Computed values

Within r²SCAN+D4, Ba2InGa3O8 in R-3m, #166 (remark: doubtful: it includes the strain energy of another functional's geometry) is found to have an E_form of -2.2 eV atom⁻¹.